Cs2AgCuBrCl5 (space group Fmm2) was studied in SevenNet-l3i5 (machine-learned potential), where its cell volume per atom equals 30.3 Å3/atom.
The (001) face of tetragonal AlCu2 (space group No. 141) (16.7 Å thick layer) was studied in HSE06 hybrid DFT (remark: doubtful: it includes the strain energy of another functional's geometry), where its surface energy γ equals 1.47 J m⁻².
Within r2SCAN+rVV10, a neutral Zn interstitial (Zn(i)) in rhombohedral ordered ZnS0.125Se0.875 (space group No. 160) (48-atom supercell, referenced to the pure elements) (remark: doubtful: it includes the strain energy of another functional's geometry) is found to have a ΔEf of 3.03 eV.
Within HSEsol, the (11-20) face of trigonal B2GaP2Sb (space group No. 156) (3.6 Å thick layer) (remark: doubtful: it includes the strain energy of another functional's geometry) is found to have a surface energy γ of 0.74 J m⁻².
Within PBEsol+DMFT, YNi2SiP (space group I4mm) is found to have a maximum long-time d-shell magnetic moment in the paramagnetic phase of 0.051 μB, a largest instantaneous d-shell magnetic moment of 0.972 μB and a QP mass enhancement of 1.156.
Within optPBE-vdW, a substitutional Ge impurity at the Fe site (Ge(Fe)) in cubic FeNbO6Sr2 (space group No. 225) (substituted fraction x = 1/4) (remark: doubtful: it includes the strain energy of another functional's geometry) is found to have a ΔE_sub of -0.94 eV.
The (001) surface of Sc3Se2S (space group Immm) (17.1 Å film) was studied in HISS, where its density of states within about 0.2 eV of the Fermi energy equals 0.359 states/eV per atom.
Within DFT (PBEsol), tetragonal O5Sc2V (space group No. 82) is found to have a density of states within about 0.4 eV of the Fermi energy of 0.275 states/eV per atom, a DOS spin polarization near EF of 89.48 % and a max. atomic spin moment ms of 0.943 μB.
Within r2SCAN meta-GGA, monoclinic Al2Y3Zn9 (space group No. 12) is found to have a lattice constant a of 13.29 angstrom, a cell length b of 9.319 angstrom and a lattice parameter c of 4.222 angstrom.
Within SG4, Au substituting for Hf in Hf2S (space group P63/mmc) (1 in 16) is found to have a ΔE_sub of 1.17 eV.
The (010) surface of Sc2V2O7 (space group C2/m) (8.9 Å film) was studied in r2SCAN+D3(BJ), where its magnetic moment equals 0.18 μB per atom.
Within LDA (VWN), the (110) surface of AuAl8 (space group I4/mmm) (12.0 Å film) is found to have a calculated band gap of 0.00 eV.
Within r2SCAN meta-GGA, the (100) surface of TiNb (space group P4/nmm) (13.0 Å film) is found to have a vacuum work function of 3.43 eV.
Within r2SCAN meta-GGA, trigonal AsCaMg2Sb (space group No. 156) is found to have a lattice constant a of 4.506 angstrom and a lattice parameter c of 7.349 angstrom.
The (110) face of B-O5Ta2 (9.1 Å thick layer) was studied in MS2, where its ionization potential (IP) equals 6.71 eV.
Within sX-LDA, the (110) surface of InAlBi2 (space group I-42d) (4.6 Å film) is found to have a calculated smallest direct gap of 1.311 eV.
Within DFT (PBEsol), the (110) face of tetragonal Au4Si (space group No. 121) (8.0 Å thick layer) is found to have a calculated band gap of 0.00 eV.
A substitutional Ga impurity at the Zn site (Ga(Zn)) (site 2 of 3) in monoclinic Hf2ScZn9 (space group No. 12) (substituted fraction x = 1/27) was studied in DFT (PBEsol), where its ΔE_sub equals -0.14 eV.
Within HSE06 hybrid DFT, Bi at the Al position in B2 IrAl (substituted fraction x = 1/16) is found to have a density of states within about 0.4 eV of the Fermi energy of 0.388 states/eV per atom.
The (100) surface of BaScAu (space group P4/nmm) (7.2 Å film) was studied in r2SCAN+D3(BJ)-ATM, where its calculated band gap equals 0.00 eV.
Within DFT (PBEsol), a substitutional Cl impurity at the S site (Cl(S)) (5-fold site) in monoclinic Ba2O2S2Si (space group No. 11) (substituted fraction x = 1/8) is found to have a ΔE_sub of 0.88 eV.
Within DFT-LDA, a neutral O interstitial in Cu9Al2Ge (space group P4/mmm) (48-atom cell) is found to have a density of states within about 0.4 eV of the Fermi energy of 0.288 states/eV per atom.
A substitutional S impurity at the B site (S(B)) in hexagonal B2Mg (substituted fraction x = 1/48) was studied in DFT-LDA, where its density of states within about 0.4 eV of the Fermi energy equals 0.211 states/eV per atom.
A neutral Sn vacancy (V(Sn)) (site 2 of 2) in tetragonal La8Sn5Te (space group No. 82) (28-atom supercell, referenced to the pure elements) was studied in r2SCAN meta-GGA, where its ΔEf equals 3.33 eV.
Within DFT (PBEsol), tetragonal Ta3W (space group No. 123) is found to have a cell volume per atom of 17.1 Å3/atom.
Ca2Y4HfTiP8 (space group C2/m) was studied in GAM, where its enthalpy of formation equals -0.76 eV/atom.
A neutral Zn-on-Mg antisite in MgLaZn2In (space group I-4m2) (25-atom cell, from the pure elements) was studied in r2SCAN meta-GGA, where its ΔEf equals 0.02 eV.
A substitutional Ge impurity at the Sn site (Ge(Sn)) in tetragonal Ga2MgN4Sn (space group No. 121) (substituted fraction x = 1/4) was studied in HSE06 hybrid DFT (remark: doubtful: it includes the strain energy of another functional's geometry), where its ΔE_sub equals -1.08 eV.
A neutral N vacancy (next to 3 Hf and 3 Zr) in HfZr2TiN4 (space group P3m1) (32-atom cell) was studied in r2SCAN meta-GGA, where its density of states within about 0.4 eV of the Fermi energy equals 0.332 states/eV per atom.
Within vdW-DF2, orthorhombic CaLa2PdPt2Sn3 (space group No. 38) (remark: doubtful: it includes the strain energy of another functional's geometry) is found to have an enthalpy of formation of -0.87 eV/atom.
The (110) surface of Hf2FePtSb2 (space group I-42d) (6.6 Å film) was studied in vdW-DF-cx, where its max. atomic spin moment ms equals 1.092 μB.
Within r2SCAN meta-GGA, tetragonal GeMgMn (space group No. 129) is found to have a magnetic moment of 0.87 μB per atom.